r2SCAN predicts that Ga2N3Ti2V2 (P-3m1, no. 164) has an E_f of -1.22 eV per atom.